[DFT (r2SCAN)] GeRuTa in P-6m2, No. 187: E_form = -0.4 eV/atom